Simulation summary

1. Cs2AuCuTeSe (#12), (2,2) superlattice: r²SCAN+D4 electron effective mass m* 0.35 mₑ